hafnium tungsten silicide (Hf6WSi) in #200 by MS-PBEl => ΔH_f -0.01 eV/atom
C7H4NiO2S7 in #15 by vdW-DF-cx => electron effective mass 3.73 m0
Ba2Fe2OSe2F2 in #139 by LDA (remark: doubtful: it includes the strain energy of another functional's geometry) => ΔH_f -2.07 eV/atom
Pb4GeTe5 in #166 by optB88-vdW (remark: doubtful: it includes the strain energy of another functional's geometry) => ΔH_f -0.36 eV/atom
Ta4N5 in I4/m by LDA => electronic DOS in a window of about ±0.2 eV centered on the Fermi energy 0.177 states/eV per atom
lead tin sulfide (Pb3SnS4) in #25 by rev-vdW-DF2 => mean atomic volume 26.1 Å3/atom
WSeTe in #164 by r2SCAN+D3(BJ) => mass per unit volume 9.443 g/cm³, average distance from each atom to its closest neighbor 2.628 Å, lattice constant a 3.411 Å, c lattice constant 27.26 Å, ⟨d_NN⟩ (W site, 6-fold coordination) 2.628 Å
lithium uranium oxide (Li4UO5) in #87, +1.5% (001) biaxial strain by N12 => computed E_g 1.97 eV
MgAg2Zn6 intermetallic in #12 by HSE06 (remark: doubtful: it includes the strain energy of another functional's geometry) => ΔH_f -0.01 eV/atom
ordered Rb0.5K2Li0.5As in #166 by r²SCAN => mean atomic volume 32.9 Å3/atom
InGa6Sb5As2 in #160, +3% biaxial (0001) strain at constant perpendicular cell length by PBEsol => electronic DOS in a window of about ±0.4 eV centered on the Fermi energy 0.074 states/eV per atom, strain energy 18.58 meV atom⁻¹, average in-plane stress (σ_xx + σ_yy)/2 (tensile > 0) 3.440 GPa
Sr2InBi5 intermetallic in #65, [100], [010] shear strain component = +4.5% by HISS (remark: doubtful: it relaxed to a cell whose proportions differ from the given one's by over 8%) => electronic DOS in a window of about ±0.2 eV centered on the Fermi energy 0.409 states/eV per atom, strain energy 6.197 meV atom⁻¹, τ_shear 1.428 GPa
Pt10FeNi intermetallic in #10 by r²SCAN (remark: not the ground state; doubtful) => net spin moment 0.55 μB/atom
Ta6W5Nb in Immm, -1% biaxial strain in the (001) plane by r2SCAN+SOC => computed E_g 0.00 eV
C3H6N8 in #2, -1% (001) biaxial strain by HISS (remark: doubtful) => direction-averaged hole mass m_h (harmonic mean) 2.493 m0
Sn3N4 in Pnma by HSE06 => mean atomic volume 12.6 Å3/atom
Pb3STeSe in #12, +2.4% (100) biaxial strain by r2SCAN+rVV10 => computed E_g 0.44 eV
platinum monogermanide (PtGe) in #194, constrained to the NiGe lattice by r²SCAN (remark: doubtful) => Fermi velocity averaged over the Fermi surface 11.74 10⁵ m/s
cesium nickel iridium chloride (CsNiIrCl6) in #149 by PBEsol+DMFT => computed E_g 2.26 eV
Co5Pd4Ni intermetallic in #156, -2% strain applied along the [1-100] axis by PET-OMat-S (machine-learned potential) => mean atomic volume 12.8 Å3/atom
NbCu2Co in P4/mmm by PBEsol => ΔH_f 0.14 eV/atom
lead ruthenium tantalum oxide (Pb2RuTaO6) in #123 by PET-OMat-S (machine-learned potential) => mean atomic volume 13.2 Å3/atom
Nb4SiC5 in R3m, on the lattice of Ge4SiC5 by r2SCAN+rVV10 => electronic DOS in a window of about ±0.2 eV centered on the Fermi energy 0.566 states/eV per atom
ZrTa3Pt2Ge4 in P-1 by HSE06 (remark: doubtful: it includes the strain energy of another functional's geometry) => energy relative to the Cm ordering -9.750 meV atom⁻¹